Computed values

WVO4 (I-4m2, #119), at 5 GPa | PBEsol | a-axis lattice constant: 3.848 Å | c lattice constant: 8.067 Å | mass per unit volume: 8.309 g/cm^3 | average nearest-neighbor distance ⟨dNN⟩: 1.924 Å
hcp Cd (P63/mmc), at 8 GPa | PBEsol | a-axis lattice constant: 2.896 Å | c lattice constant: 5.217 Å | mass per unit volume: 9.850 g/cm^3 | average nearest-neighbor distance ⟨dNN⟩: 2.896 Å | min. Cd–1NN distance: 2.896 Å | longest Cd–X distance (X = first-shell neighbor): 3.099 Å [experiment: Cd (hcp, P63/mmc) at ambient pressure: a = 2.979, c = 5.619 Å, density 8.65 g/cm³ (293 K)]
Pd6GeSi2 (P-62m, #189), +1% biaxial strain in the (0001) plane | r2SCAN | a-axis lattice constant: 6.599 Å | c lattice constant: 3.467 Å | mass per unit volume: 9.744 g/cm^3 | average nearest-neighbor distance ⟨dNN⟩: 2.485 Å | min. Si–1NN distance: 2.412 Å | longest Si–X distance (X = first-shell neighbor): 2.670 Å
Ba3ZrTi2O9 (P4mm, #99), +1% biaxial strain in the (001) plane | PBEsol | a-axis lattice constant: 4.092 Å | c lattice constant: 12.02 Å | mass per unit volume: 6.130 g/cm^3 | average nearest-neighbor distance ⟨dNN⟩: 2.162 Å | min. O–1NN distance: 1.916 Å | longest O–X distance (X = first-shell neighbor): 2.116 Å